{"compound": "tetragonal YTi₂Rh₂ intermetallic", "space_group": "I4/mmm, No. 139", "system": "neutral titanium antisite on the rhodium site (TiRh), 25-site supercell", "method": "r2SCAN+SOC", "electronic density of states near the Fermi level (within about 0.4 eV) [states/eV per atom]": 0.904}
{"compound": "tetragonal palladium platinum cobalt germanide (PdPtCo₂Ge₂)", "space_group": "P4mm, No. 99", "method": "r2SCAN", "a [angstrom]": 3.621, "c lattice constant [angstrom]": 6.229}
{"compound": "orthorhombic strontium indium arsenide (Sr₂InAs₂)", "space_group": "Cmc2₁, No. 36", "method": "PBEsol", "a [angstrom]": 4.307, "length of lattice vector b [angstrom]": 16.50, "c lattice constant [angstrom]": 8.381, "D_calc [g/cm^3]": 4.906, "average nearest-neighbor distance [angstrom]": 2.873, "shortest interatomic distance [angstrom]": 2.717}
{"compound": "orthorhombic barium magnesium yttrium oxide (BaMgY₂O₅)", "space_group": "Immm, No. 71", "system": "(100) surface plane, 3.8 Å thick layer", "method": "TPSS", "electron affinity [eV]": 1.43}